First-principles data

1. Sc6BiO12 (R-3), (11-20) surface, 9.4 Å film: DFT-HSE06 (remark: doubtful: it includes the strain energy of another functional's geometry) surface energy per unit area 1.24 J m⁻²
2. NbPtSi2 (P4/nmm): DFT-r2SCAN near-Fermi-level density of states (DOS, window half-width ≈ 0.4 eV) 0.437 states/eV per atom
3. high tridymite (silicon dioxide): G0W0+BSE binding energy of the lowest Q = 0 exciton 1.510 eV, refractive index n at 589 nm with electron-hole interaction 1.467 [observed: refractive index = 1.47 (tridymite, high-temperature polymorph); SiO2 (α-quartz, P3121): exciton binding energy = 0.6 eV (single crystal, approximate, absorption edge minus first exciton peak)]
4. Pd7In (I4/mmm), (100) surface, 3.9 Å film: vdW-DF-cx (remark: doubtful: it includes the strain energy of another functional's geometry) surface energy per unit area 1.96 J m⁻²
5. Al3In5N8 (Pm), point defect v_In^0 (site 1 of 4), 32-site supercell, all Δμ = 0 relative to the elemental phases: DFT-PBEsol formation energy E_f 6.15 eV
6. langasite-type Al3Ca3NbO14Si2, point defect Co_Al, substitution level 1/6: vdW-DF2 total spin moment ms of the cell 4 μ_B, maximum site-projected spin moment 2.876 μ_B
7. Hf5N4(100) slab (I4/m), film thickness 3.5 Å: DFT-r2SCAN work function φ 2.67 eV
8. MoSe3TaTe (Pmm2): DFT-HSE06 near-Fermi-level density of states (DOS, window half-width ≈ 0.4 eV) 0.432 states/eV per atom
9. Fe4RuZr5(101) slab (P4/mmm), film thickness 6.2 Å: DFT-PBEsol ⟨dNN⟩ 2.576 Å, separation of the film's two opposite outermost atomic planes 5.342 Å, minimum interatomic distance 2.435 Å
10. Cu2CdSiSSe3 (Cm): N12-SX calculated energy gap 1.75 eV
11. Hf3MnSc3SeTe (P-6): r2SCAN+rVV10 calculated energy gap 0.00 eV
12. PtB (R-3m), Pd substituting for Pt, 1 in 14: DFT-PBEsol near-Fermi-level density of states (DOS, window half-width ≈ 0.4 eV) 0.219 states/eV per atom
13. Co2Ge2Ni(11-20) slab (P-6m2), film thickness 3.9 Å: r2SCAN+rVV10 (remark: not the ground state) surface energy per unit area 1.54 J m⁻²
14. Cd3HgS6Zn2 (P3m1): DFT-r2SCAN unit cell dimension a 4.032 Å, c-axis lattice parameter 20.00 Å
15. CdMg2Se3 (Cc), point defect As_Se (site 3 of 3), 16.7% As substitution: DFT-r2SCAN (remark: doubtful) b 12.58 Å, c-axis lattice parameter 7.525 Å, average distance from the dopant site to its 4 nearest neighbors 2.611 Å
16. Ag2HgSe2SnTe2 (C2), point defect Au_Ag, substitution level 1/8: DFT-HSE06 calculated largest gap near EF 0.433 eV, calculated E_gap (HOMO-LUMO) 0.433 eV
17. S5TeZr3 (P31m), isolated sheet, number of layers: 3: MGGAC electron affinity χ 5.35 eV
18. Ge3MgSr(001) slab (Cmcm), film thickness 6.1 Å: TASK (remark: doubtful) near-Fermi-level density of states (DOS, window half-width ≈ 0.2 eV) 0.250 states/eV per atom
19. CuMg4Zn(100) slab (I422), film thickness 16.4 Å: r2SCAN+D3(BJ) surface energy per unit area 1.27 J m⁻²
20. AlGaTi12Zn2 (Fm-3): DFT-r2SCAN mass per unit volume 5.142 g cm⁻³, ⟨dNN⟩ 2.592 Å, unit cell dimension a 10.12 Å, mean bond length at the Ga site for 12-fold coordination 2.826 Å, mean bond length at the Al site for 12-fold coordination 2.838 Å
21. V6RuPd (Pm-3), neutral Pd vacancy, 32-atom cell: DFT-HSE06 near-Fermi-level density of states (DOS, window half-width ≈ 0.4 eV) 0.683 states/eV per atom
22. CoPt3(11-20) slab (R-3m), film thickness 6.8 Å: optB88-vdW total magnetic moment per atom 0.72 μB/atom
23. TiNbGaC (P-6m2), neutral C interstitial, 32-atom cell, from the pure elements: DFT-HSE06 (remark: doubtful: it includes the strain energy of another functional's geometry) formation energy E_f 2.64 eV
24. BeCdSe2 (Pmn21), B substituting for Be, 1 in 8: DFT-HSE06 calculated largest gap near EF 2.017 eV, calculated E_gap (HOMO-LUMO) 0.000 eV
25. CdS6Te2Zn7 (P3m1), point defect I_Te (site 1 of 2), 16.7% I substitution: DFT-PBEsol calculated E_gap (HOMO-LUMO) 0.000 eV
26. KO6RuTe(11-20) slab (P312), film thickness 5.2 Å: DFT-PBEsol (remark: not the ground state) surface energy per unit area 0.37 J m⁻²
27. strontium orthostannate (Pbam), point defect Sr_i^0, 28-site supercell, all Δμ = 0 relative to the elemental phases: PET-OMat-S (machine-learned potential) formation energy E_f 3.06 eV
28. Ni3Pt (Cmmm), point defect v_Ni^0 (site 2 of 3), nickel-rich, 32 atoms/cell: r2SCAN+rVV10 (remark: doubtful: it includes the strain energy of another functional's geometry) formation energy E_f 1.51 eV
29. Br2PdSe6 (P-1), point defect S_Br, substitution level 1/6: DFT (LDA) (remark: doubtful: it includes the strain energy of another functional's geometry) substitution energy 1.10 eV
30. Mg3Pd2RuSn3 (P-62m), point defect Ga_Sn, substitution level 1/9: r2SCAN+rVV10 (remark: doubtful: it includes the strain energy of another functional's geometry) substitution energy -0.04 eV
31. ClF6K(11-20) slab (R-3), film thickness 7.5 Å: TASK calculated Eg (direct) 3.716 eV
32. Au2BaS3SeSi (P1): DFT-r2SCAN formation enthalpy -0.98 eV per atom